## cubic LiTaIrAl (F-43m, #216)
r2SCAN meta-GGA results
mean atomic volume: 14 Å3/atom

## trigonal ScZr2N3 (P-3m1, #164)
vdW-DF3-opt2 results
formation energy from the elements: -2.1 eV atom⁻¹